DFT results

compound & case & method & remark & result \\
\hline
polar orthorhombic (Pca21) HfO2 with Sn on 6.25% of the cation sites & stress-free, one quasi-random Hf30Sn2O64 cell & HSE06 hybrid DFT & - & mean static relative permittivity at constant strain 21.1; ε$_{11}$^S (static, a = long axis) 18.1; static dielectric tensor component ε$_{22}$ at constant strain 22.6; static dielectric tensor component ε$_{33}$ at fixed strain, with 3 along the polar axis c 22.6 \\
perovskite SrTiO3 with 6 Ba for Sr in 8 formula units & one quasi-random cell, stress-free, space group Cm, pseudocubic axes a ≤ b ≤ c, single domain at 0 K and fixed strain & DFT (PBEsol) & the same calculation in r2SCAN+rVV10 missed its lab check; functionals disagree over twofold along one direction; the cell is polar, so this may be a frozen ferroelectric's response; omits the quantum motion that keeps real SrTiO3 non-polar & mean static relative permittivity 77.6; static dielectric constant along a 86.0; static κ along the b axis 73.4; static dielectric constant along c 73.4 \\
rutile TiO$_2$ with 1 Ti replaced by Hf in a supercell of 8 formula units & (001) film at +2% biaxial strain, space group C2, the ideal rutile cell's axes a ≤ b, single domain at 0 K and fixed strain & r2SCAN+rVV10 with PBEsol's Born charges and ε∞ & this method missed its lab check; functionals disagree on how polar it is; the cell is polar, so this may be a frozen ferroelectric's response; undoped rutile TiO2 comes out much too soft & mean static relative permittivity 213; out-of-plane ε(0) 188; static dielectric constant along a 225; static κ along the b axis 225; static dielectric constant along c 188 \\
P21/c-phase ZrO$_2$ with 12.5% of cation sites Gd, 6.25% of cation sites Ce and 3.12% of O sites vacant to compensate charge & zero external stress, random alloy modelled by one Zr$_{26}$Gd$_4$Ce$_2$O$_{62}$ SQS & HSE06 hybrid DFT & - & mean static relative permittivity at constant strain 20.2; smallest principal component of the clamped static dielectric tensor 18.0; intermediate principal clamped static permittivity ε^S 20.3; highest principal static k value at fixed strain 22.2 \\
polar orthorhombic (Pca21) ZrO2 with N on 3.12% of the anion sites and F on 3.12% of the anion sites & stress-free, Zr32O60N2F2 cell & HSE06 hybrid DFT & - & mean static relative permittivity at constant strain 24.2; ε$_{11}$^S (static, a = long axis) 20.9; static dielectric tensor component ε$_{22}$ at constant strain 25.3; static dielectric tensor component ε$_{33}$ at fixed strain, with 3 along the polar axis c 26.5 \\
m-phase Hf$_{0.5}$Zr$_{0.5}$O$_2$ with P21/c symmetry & in-plane lattice fixed to the polar phase's (101) plane at +2% biaxial strain, most stable orientation of this phase, one Hf$_{16}$Zr$_{16}$O$_{64}$ special quasirandom structure & DFT-LDA & not checked against measurements & mean static relative permittivity at constant strain 18.8; static permittivity normal to the film (at fixed strain, with its long axis at about 45° to the film's normal, its twofold axis in the film's plane and the normal within its obtuse angle) 20.6; average high-frequency dielectric constant ε$_∞$ 5.30; smallest principal component of the clamped static dielectric tensor 16.7; intermediate principal clamped static permittivity ε^S 18.5; highest principal static k value at fixed strain 21.3 \\
SrTiO$_3$ (perovskite, 4 f.u. cell, 1 Zn in place of Ti, 2 La in place of Sr) & stress-free P1 cell, most stable ordering found, pseudocubic frame with a ≤ b ≤ c, single-domain state at 0 K, strain held fixed & r2SCAN+rVV10 with PBEsol's Born charges and ε∞ & this method missed its lab check; the cell is polar, so this may be a frozen ferroelectric's response; omits the quantum motion that keeps real SrTiO3 non-polar & mean static relative permittivity 90.3; static dielectric constant along a 154; static κ along the b axis 61.2; static dielectric constant along c 56.1 \\
CaTiO$_3$ (perovskite, 8 f.u. cell, 1 Ta in place of Ti, 1 N in place of O) & stress-free P1 cell, most stable ordering found, pseudocubic frame with a ≤ b ≤ c, single-domain state at 0 K, strain held fixed & DFT-LDA & the same calculation in r2SCAN+rVV10 missed its lab check; functionals disagree on how polar it is; the cell is polar, so this may be a frozen ferroelectric's response; r2SCAN+rVV10 overestimates undoped CaTiO3's permittivity & mean static relative permittivity 308; static dielectric constant along a 157; static κ along the b axis 233; static dielectric constant along c 530 \\
Ce-doped polar orthorhombic HfO$_2$ (Pca2₁) with Ce on 6.25% of cation sites & (001) film, in-plane biaxial strain +2%, a single quasi-random Hf$_{30}$Ce$_2$O$_{64}$ configuration & r2SCAN meta-GGA & not checked against measurements & mean static relative permittivity at constant strain 25.7; through-thickness static dielectric constant at fixed strain 26.2; average high-frequency dielectric constant ε$_∞$ 4.85; ε$_{11}$^S (static, a = long axis) 21.4; static dielectric tensor component ε$_{22}$ at constant strain 29.7; static dielectric tensor component ε$_{33}$ at fixed strain, with 3 along the polar axis c 26.2 \\
Pca2₁ ZrO$_2$ with 6.25% Sc on cation sites and 3.12% F on anion sites & zero external stress, random alloy modelled by one Zr$_{30}$Sc$_2$O$_{62}$F$_2$ SQS & DFT-LDA & - & mean static relative permittivity at constant strain 23.8; ε$_{11}$^S (static, a = long axis) 20.7; static dielectric tensor component ε$_{22}$ at constant strain 25.5; static dielectric tensor component ε$_{33}$ at fixed strain, with 3 along the polar axis c 25.1 \\
Ge-doped polar orthorhombic ZrO$_2$ (Pca2₁) with Ge on 6.25% of cation sites & (111) film, in-plane biaxial strain +2%, a single quasi-random Zr$_{30}$Ge$_2$O$_{64}$ configuration & DFT (PBEsol) & not checked against measurements & mean static relative permittivity at constant strain 32.0; through-thickness static dielectric constant at fixed strain 33.5; average high-frequency dielectric constant ε$_∞$ 5.43; ε$_{11}$^S (static, a = long axis) 21.8; static dielectric tensor component ε$_{22}$ at constant strain 34.9; static dielectric tensor component ε$_{33}$ at fixed strain, with 3 along the polar axis c 39.4 \\
monoclinic P21/c HfO$_2$ doped with 6.25% Ti on the cation sites & in-plane lattice fixed to the polar phase's (111) plane at 0% biaxial strain, most stable orientation of this phase, one Hf$_{30}$Ti$_2$O$_{64}$ special quasirandom structure & DFT (PBEsol) & not checked against measurements & mean static relative permittivity at constant strain 26.0; static relative permittivity perpendicular to the film, strain fixed, long axis ~55° and twofold axis ~55° from the normal, normal in its acute angle 21.8; average high-frequency dielectric constant ε$_∞$ 5.05; smallest principal component of the clamped static dielectric tensor 16.8; intermediate principal clamped static permittivity ε^S 24.5; highest principal static k value at fixed strain 36.6 \\